Calculated properties

diffusion of the O self-interstitial along the (101) twin boundary in monoclinic ZrO2, charge -2
functional: DD-PBE0
remark: not checked against measurements; no finite-size charge correction
[010] migration barrier: 0.73 eV
[$\bar{1}$01] migration barrier: 0.56 eV
lowest activation energy for migration along the boundary minus that in the bulk: 0.34 eV